Calculated properties

Compound  System  Functional  Remark  Result
pair of neutral Al and V atoms in vacuum  state: lowest found, energy reference: free atoms  scalar-relativistic MP2  not checked against measurements  interaction energy (1 Å apart) 67.23 eV; interaction energy (1.1 Å apart) 41.41 eV; interaction energy (1.2 Å apart) 26.19 eV; interaction energy (1.3 Å apart) 16.94 eV; interaction energy (1.4 Å apart) 10.66 eV; interaction energy (1.5 Å apart) 7.543 eV
a-HfO2 with a surface OH coverage of 6.7 per nm²  reaction Hf(NMe2)4 → HfC8H24N4(H)* (in which the surface's O-H bond parts, with what it took from the surface in brackets; Hf(NMe2)4 = tetrakis(dimethylamido)hafnium) at a full inhibitor layer of pyrrole (bound by pyrrole + OH* → C4H4N* + H2O; 3.3 per nm²), less one molecule per cell,, 1.19 nm² supercell  ωB97M-V//r²SCAN+rVV10  not checked against measurements; a product has no bond to the surface, and might desorb; one patch of a glass that a learned potential made  reaction energy (from the separated reactants to the adsorbed products) -1.90 eV
amorphous SiO2 with a free OH density of 1.4 nm⁻²  etch step (*O)3Si(OH) + HF(g) + H2O(g) → (*O)2SiF(OH) + *OH + H2O(g) (HF breaking the Si-O back bond, with H2O as the proton's relay), at the Si atom initially coordinated to four O atoms at 1.62, 1.63, 1.65 and 1.66 Å, breaking the 1.66 Å bond, 1.45 nm² supercell  rev-vdW-DF2//r²SCAN+rVV10  r2SCAN+rVV10 missed its lab check on barriers; a lower adsorbed state, with the proton already passed, may exist; one patch of a glass that a learned potential made; one site of one small amorphous model; the surface is metastable, as it has a lower form  activation barrier (from the adsorbed state) 0.54 eV
low-density a-InGaZnO4 (ρ = 5.24 g/cm³)  O atom (bonded to 1 In and 2 Ga; 2.54 Å from the defect) at an O vacancy (charge +2; the missing O was bonded to 2 Ga and 1 Zn; nearest metals Zn at 2.8 Å, Ga at 3.0 Å, Ga at 3.1 Å, Ga at 3.1 Å and Zn at 3.1 Å)  r2SCAN  such values missed their lab check; a learned potential made the glass; includes a lasting rearrangement of the glass  quadrupole coupling C_Q of ¹⁷O 4.18 MHz; field-gradient asymmetry η 0.48